Calculated properties

Crystal; Symmetry; Method; Result
Ti5Ir4Zn; P4/mmm; r²SCAN; "avg. Bader charge (Ti) 1.47 e; avg. Bader charge (Ir) -1.62 e; avg. Bader charge (Zn) -0.87 e"
AlMo3B4; Pmmm; r²SCAN; "abs. cross section per particle volume (small sphere in water, 400–700 nm) 11 μm²/μm³; abs. cross section per particle volume (small sphere in water, 700–1350 nm) 4.6 μm²/μm³"